compound & system & theory & remark & result \\
\hline
β-Si3N4(0001) with 6.0 OH and 6.0 NH per nm², carrying the product of O-H* + MoO2Br2 → O-MoO2Br* + HBr & reaction MoO2Br* + H2 → MoHO2* + HBr, 1.50 nm² slab cell, gas phase at 10 Pa & transition-state theory on ωB97M-V//r2SCAN+rVV10 & not checked against measurements; the reference surface relaxed to a lower form; the slab has a lower form & log10 of the site-normalised net rate (s⁻¹) at 150 °C, parallel reactions not considered -14.8; log10 of the site-normalised net rate (s⁻¹) at 250 °C, parallel reactions not considered -11.6; log10 of the site-normalised net rate (s⁻¹) at 350 °C, parallel reactions not considered -9.4; log10 of the site-normalised net rate (s⁻¹) at 450 °C, parallel reactions not considered -7.8 \\
non-crystalline SiO2 with 4.1 surface OH groups per square nanometer & reaction O-H* + Ru(chd)(CO)3 → O-Ru(CO)3(chd·H)* (Ru(chd)(CO)3 = tricarbonyl(1,3-cyclohexadiene)ruthenium) at a full inhibitor layer of bis(dimethylamino)dimethylsilane (bound by SiMe2(NMe2)2 + H* → SiC4H12N* + C2H7N; 2.1 per nm²), 1.45 nm² slab cell, gas phase at 10 Pa & transition-state theory on rev-vdW-DF2//r2SCAN+rVV10 & not checked against measurements; from a constrained structure, not a true saddle; one patch of a glass that a learned potential made; the final products' energy is unknown; the slab has a lower form; with estimated vibrations & log10 of the site-normalised net rate (s⁻¹) at 150 °C, parallel reactions not considered -49.3; log10 of the site-normalised net rate (s⁻¹) at 250 °C, parallel reactions not considered -40.2; log10 of the site-normalised net rate (s⁻¹) at 350 °C, parallel reactions not considered -34.0 \\
non-crystalline HfO2 with 6.7 surface OH groups per square nanometer & reaction O-H* + Hf(NMe2)4 → O-Hf(NMe2)3* + HNMe2 (Hf(NMe2)4 = tetrakis(dimethylamido)hafnium) at a full inhibitor layer of ethanol (bound by EtOH + OH* → C2H5O* + H2O; 5.9 per nm²), 1.19 nm² slab cell, gas phase at 10 Pa & transition-state theory on r2SCAN+rVV10 & not checked against measurements; a lower path may exist; from a constrained structure, not a true saddle; one patch of a glass that a learned potential made; the final products' energy is unknown; with estimated vibrations & log10 of the site-normalised net rate (s⁻¹) at 150 °C, parallel reactions not considered -45.4; log10 of the site-normalised net rate (s⁻¹) at 250 °C, parallel reactions not considered -37.7; log10 of the site-normalised net rate (s⁻¹) at 350 °C, parallel reactions not considered -32.5 \\
clean Ru(0001) & reaction AlEt3 → AlEt2* + Et* (AlEt3 = triethylaluminium), 1.01 nm² slab cell, gas phase at 10 Pa & transition-state theory on rev-vdW-DF2//r2SCAN+rVV10 & this method missed its lab check on sticking probabilities; an upper limit; no saddle was found; other bonds change too & log10 of the site-normalised net rate (s⁻¹) at 150 °C, parallel reactions not considered 4.4; log10 of the site-normalised net rate (s⁻¹) at 250 °C, parallel reactions not considered 4.3; log10 of the site-normalised net rate (s⁻¹) at 350 °C, parallel reactions not considered 4.3; log10 of the site-normalised net rate (s⁻¹) at 450 °C, parallel reactions not considered 4.0 \\
non-crystalline Al2O3 with 7.2 surface OH groups per square nanometer & reaction O-[C3H9Si]* + WCl5 → O-WCl4* + [C3H9Si]Cl at a full inhibitor layer of (dimethylamino)trimethylsilane (bound by SiMe3(NMe2) + H* → SiC3H9* + C2H7N; 2.7 per nm²), 1.11 nm² slab cell, gas phase at 10 Pa & transition-state theory on HSE06-D3(BJ)//r2SCAN+rVV10 & not checked against measurements; one patch of a glass that a learned potential made; the slab has a lower form; with estimated vibrations & log10 of the site-normalised net rate (s⁻¹) at 250 °C, parallel reactions not considered -6.7; log10 of the site-normalised net rate (s⁻¹) at 400 °C, parallel reactions not considered -5.6; log10 of the site-normalised net rate (s⁻¹) at 550 °C, parallel reactions not considered -4.9 \\
clean W(110) & reaction [C6H13S]* + Mo(CO)6 → [C6H13S]Mo(CO)5* + CO at a full inhibitor layer of hexanethiol (bound by HexSH → C6H13S* + ½ H2; 6.1 per nm²), 1.48 nm² slab cell, gas phase at 10 Pa & transition-state theory on r2SCAN+rVV10 & not checked against measurements; a higher saddle may lie on the way; from a constrained structure, not a true saddle; other bonds change too; the separated products may be too high; the top may be a constrained point on the way into the layer; with estimated vibrations & log10 of the site-normalised net rate (s⁻¹) at 150 °C, parallel reactions not considered -24.4; log10 of the site-normalised net rate (s⁻¹) at 250 °C, parallel reactions not considered -20.2; log10 of the site-normalised net rate (s⁻¹) at 350 °C, parallel reactions not considered -17.4 \\